- a-Si3N4 with F and NH in a rearranged structure, after HF adsorption at 5.2 per nm², in-plane supercell area: 1.16 nm2: rev-vdW-DF2//r²SCAN+rVV10 (remark: a rebuilt layer, which a real surface needn't reach; one patch of a glass that a learned potential made) vacuum level shift relative to the unmodified surface, referenced to the electrostatic potential deep in the slab -1.31 eV
- initially bare (110)-oriented rutile GeO2 after replacement of 0.9 × 10¹⁴ O atoms/cm² with 2 Cl per atom removed, in-plane supercell area: 1.07 nm2: RPBE//r²SCAN+rVV10 (remark: sensitive to the slab's thickness) vacuum level shift relative to the unmodified surface, referenced to the electrostatic potential deep in the slab 0.04 eV
- HCl/Si(100) at a coverage of 5.1 HCl per nm², starting from the clean p(2×2) buckled-dimer surface, in-plane supercell area: 1.18 nm2: RPBE//r²SCAN+rVV10 (remark: a rebuilt layer, which a real surface needn't reach; r2SCAN+rVV10 missed its lab check on level shifts) vacuum level shift relative to the unmodified surface, referenced to the electrostatic potential deep in the slab 0.39 eV
- initially adsorbate-free monoclinic ZrO2(001) (restructured, HF uptake of 0.9 molecules nm⁻²), in-plane supercell area: 1.07 nm2: HSE06//r²SCAN+rVV10 vacuum level shift relative to the unmodified surface, referenced to the electrostatic potential deep in the slab -0.41 eV
- initially bare α-Al2O3(1-102), after adsorbing 4.1 HBr per nm², 1.22 nm² cell: rev-vdW-DF2//r²SCAN+rVV10 vacuum level shift relative to the unmodified surface, referenced to the electrostatic potential deep in the slab 1.72 eV
- SrO-terminated tetragonal SrTiO3(001), hydroxylated and reconstructed, with bridging OH (two Sr each) and lattice OH, and Cl in place of 5.0 OH per nm², in-plane supercell area: 1.21 nm2: rev-vdW-DF2//r²SCAN+rVV10 (remark: a rebuilt layer, which a real surface needn't reach) vacuum level shift relative to the unmodified surface, referenced to the electrostatic potential deep in the slab 1.69 eV
- a rearranged form of amorphous SiO2 with free OH, after adsorbing 1.4 HF per nm², 1.45 nm² cell: rev-vdW-DF2//r²SCAN+rVV10 (remark: a rebuilt layer, which a real surface needn't reach; one patch of a glass that a learned potential made) vacuum level shift relative to the unmodified surface, referenced to the electrostatic potential deep in the slab 0.07 eV
- Ge(100)-(2×1), with one Cl on each dimer atom, after replacing 1.6 Cl per nm² by F, 1.28 nm² cell: r²SCAN+rVV10 (remark: this method missed its lab check on level shifts) vacuum level shift relative to the unmodified surface, referenced to the electrostatic potential deep in the slab 0.14 eV